Calculated properties

Crystal; Case; Method; Remark; Thermochemical threshold at 0 K [eV]
gas-phase ion-pair formation e⁻ + ZnMe(OPh) → Zn(OPh)⁻ + CH3⁺ + e⁻; -; ωB97M-V//ωB97X-D3(BJ); not checked against measurements; 10.72
the gas-phase dissociative ionization e⁻ + MoCl5(AsH3) → MoCl4(AsH3)⁺ + Cl + 2 e⁻; -; ωB97M-V//ωB97X-D3(BJ); not checked against measurements; 10.22
the gas-phase dissociative ionization e⁻ + WClBr → WCl + Br⁺ + 2 e⁻; -; CCSD(T)//ωB97X-D3(BJ); "not checked against measurements; a ground state's spin is unsure"; 15.54
gas-phase ion-pair production with cation rearrangement (e⁻ + CF₃CH₂OH → OCH₂CF₃⁺ + H⁻ + e⁻); parent molecule: 2,2,2-trifluoroethanol; ωB97M-V//ωB97X-D3(BJ); not checked against measurements; 11.49
gas-phase dissociative electron attachment e⁻ + HfMeF3 → HfMeF2⁻ + F; -; PBE0-D3(BJ)//ωB97X-D3(BJ); not checked against measurements; 6.14
the gas-phase ion-pair formation e⁻ + RhMe → Rh⁺ + CH3⁻ + e⁻; -; CCSD(T)//ωB97X-D3(BJ); "not checked against measurements; a ground state's spin is unsure; an atom's spin-orbit lowering may be too small"; 9.75
gas-phase DEA reaction CoH₂F + e⁻ → CoHF⁻ + H; -; ωB97M-V//ωB97X-D3(BJ); "not checked against measurements; a ground state's spin is unsure; a species has a lower, rearranged form"; -0.95
gas-phase electron-impact dissociative ionization e + WHF₄ → WHF₃⁺ + F + 2e; -; CCSD(T)//ωB97X-D3(BJ); not checked against measurements; 13.54
gas-phase electron-impact dissociative ionization Si(O)HBr + e⁻ → Br⁺ + Si(O)H + 2e⁻; -; PBE0-D3(BJ)//ωB97X-D3(BJ); not checked against measurements; 15.47
gas-phase DEA reaction SiH₂(PH₃) + e⁻ → SiH(PH₃)⁻ + H; -; B2GP-PLYP-D3(BJ)//ωB97X-D3(BJ); not checked against measurements; 2.52
electron-impact fragmentation of Hf(O)H gas into the cation HfO⁺ and the atomic anion H⁻; -; CCSD(T)//ωB97X-D3(BJ); not checked against measurements; 9.23
the gas-phase dissociative ionization e⁻ + GaH3(py) → GaH3 + pyridine⁺ + 2 e⁻; py: pyridine; r2SCAN-D4//ωB97X-D3(BJ); not checked against measurements; 9.84
the gas-phase ion-pair formation e⁻ + MgI(NH2) → Mg(NH2)⁺ + I⁻ + e⁻; -; r2SCAN-D4//ωB97X-D3(BJ); not checked against measurements; 7.64
gas-phase dissociative electron attachment e⁻ + GeCl4(PMe3) → GeCl4⁻ + PMe3; -; B2GP-PLYP-D3(BJ)//ωB97X-D3(BJ); not checked against measurements; -1.37
gas-phase DEA reaction SbOF₃ + e⁻ → SbOF₂⁻ + F; -; PBE0-D3(BJ)//ωB97X-D3(BJ); not checked against measurements; -0.26
gas-phase dissociative electron capture by [TiF₄(py)] producing [TiF₄]⁻ and neutral pyridine; py: pyridine; PBE0-D3(BJ)//ωB97X-D3(BJ); not checked against measurements; -0.75
gas-phase electron-impact dissociative ionization e + WOI → WI⁺ + O + 2e; -; CCSD(T)//ωB97X-D3(BJ); "not checked against measurements; some of this molecule's thresholds have a large triples correction"; 15.09
gas-phase dissociative ionization e⁻ + AlCl3(NHMe2) → AlCl2(NHMe2) + Cl⁺ + 2 e⁻; -; r2SCAN-D4//ωB97X-D3(BJ); not checked against measurements; 18.32
gas-phase electron-impact dissociative ionization SO₂F + e⁻ → F⁺ + SO₂ + 2e⁻; -; CCSD(T)//ωB97X-D3(BJ); not checked against measurements; 19.03
the gas-phase dissociative electron attachment e⁻ + BCl3 → BCl2 + Cl⁻; -; B2GP-PLYP-D3(BJ)//ωB97X-D3(BJ); not checked against measurements; 1.50
the gas-phase dissociative electron attachment e⁻ + WMe → W⁻ + CH3; -; r2SCAN-D4//ωB97X-D3(BJ); not checked against measurements; 1.85
the gas-phase dissociative ionization e⁻ + Ti(OtBu)2 → Ti(OtBu) + OtBu⁺ (rearranged) + 2 e⁻; -; B2GP-PLYP-D3(BJ)//ωB97X-D3(BJ); "not checked against measurements; a ground state's spin is unsure; spin-contaminated"; 11.10
gas-phase DEA reaction WSCl₄ + e⁻ → WSCl₃⁻ + Cl; -; PBE0-D3(BJ)//ωB97X-D3(BJ); not checked against measurements; 0.48
H⁻ production by DEA to gas-phase Zr(O)H with ZrO as the neutral fragment; -; CCSD(T)//ωB97X-D3(BJ); "not checked against measurements; some of this molecule's thresholds have a large triples correction; a ground state's spin is unsure"; 1.97
gas-phase dissociative ionization e⁻ + Mo(iPrCp)H → MoH + iPrCp⁺ (rearranged) + 2 e⁻; -; r2SCAN-D4//ωB97X-D3(BJ); "not checked against measurements; a ground state's spin is unsure"; 9.81
electron ionization of gaseous AlCl(OH)₂ with neutral loss of AlCl(OH) to leave OH⁺ and 2 free electrons; -; ωB97M-V//ωB97X-D3(BJ); not checked against measurements; 18.48
gas-phase dissociative ionization e⁻ + ZnEt(SMe) → ZnEt⁺ + SMe + 2 e⁻; -; r2SCAN-D4//ωB97X-D3(BJ); not checked against measurements; 10.32
the gas-phase dissociative ionization e⁻ + SOCl → SCl + O⁺ + 2 e⁻; -; PBE0-D3(BJ)//ωB97X-D3(BJ); not checked against measurements; 18.63
gas-phase dissociative ionization e⁻ + GeMe3(Me-amd) → GeMe3⁺ + Me-amd + 2 e⁻; Me-amd: N,N'-dimethylacetamidinato; B2GP-PLYP-D3(BJ)//ωB97X-D3(BJ); not checked against measurements; 9.80
gas-phase dissociative electron attachment e⁻ + Sn(OtBu) → Sn + OtBu⁻; -; r2SCAN-D4//ωB97X-D3(BJ); "not checked against measurements; an atom's spin-orbit lowering may be too small"; 1.46
gas-phase dissociative electron attachment e⁻ + Rh(MeCp)(cod) → Rh(MeCp)⁻ + cod; cod: 1,5-cyclooctadiene; r2SCAN-D4//ωB97X-D3(BJ); not checked against measurements; 3.20
the gas-phase dissociative electron attachment e⁻ + WOCl → WCl⁻ + O; -; ωB97M-V//ωB97X-D3(BJ); not checked against measurements; 5.77